Calculated properties

When a Zn-on-La substitution in A-La2O3 (spin-1/2 center with charge 0, near-Cs symmetry) is calculated with PBEsol on HSE06 geometries (remark: a lower, rearranged state exists), the total spin-up minus spin-down population of the La atoms is -0.01 electrons, the total spin-up minus spin-down population of the O atoms is 1.01 electrons and the total spin-up minus spin-down population of the Zn atoms is 0.00 electrons.